HAlO2 (space group Pa-3), started as P213
functional: DFT-PBEsol
relative energy vs. the Pa-3 polymorph: 0.02 meV/atom

fluorite-type MgF₂
functional: DFT-r2SCAN
remark: doubtful: it includes the strain energy of another functional's geometry
relative energy vs. the Pa-3 polymorph: 94.23 meV/atom

NiTe2 (space group P63/mmc)
functional: PET-OMat-S (machine-learned potential)
remark: doubtful: it includes the strain energy of another functional's geometry
relative energy vs. the Pa-3 polymorph: 94.14 meV/atom

CuBr (space group P6₃mc, #186)
functional: DFT-PBEsol
relative energy vs. the Pa-3 polymorph: -33.59 meV/atom

Bi₂Pt (space group P-3m1, #164), started as P-3m1
functional: rSCAN
remark: doubtful: it includes the strain energy of another functional's geometry
relative energy vs. the Pa-3 polymorph: 32.98 meV/atom

rutile HfO2 (space group P42/mnm), started as Imma
functional: PET-OMAD-S (machine-learned potential)
relative energy vs. the Pa-3 polymorph: -94.80 meV/atom

fluorite RuO₂
functional: LAK
remark: doubtful: it includes the strain energy of another functional's geometry
relative energy vs. the Pa-3 polymorph: 45.05 meV/atom